At the r²SCAN level, the neutral V(Sn) defect in La-Sn compound LaSn in Cmcm (Sn-rich) shows a defect formation energy without geometry optimisation of 2.72 eV.